Computed values

compound	space group	system	functional	near-Fermi-level density of states (DOS, window half-width ≈ 0.2 eV) [states/eV per atom]	spin polarization near EF [%]	largest single-site spin moment (m_max) [μ_B]	elastic strain energy [meV per atom]	mean in-plane stress σ∥ (positive = tensile) [GPa]
WVS3Se	P3m1	+1.5% biaxial strain in the (0001) plane, other dimensions held	r2SCAN+D3(BJ)	0.241	-39.00	1.026	6.311	3.426